* Ta6MoPt (I4/mmm), (101) surface, ending in half a plane of Pt over Ta: r²SCAN outer atoms move out from slab middle (Pt) -0.29 Å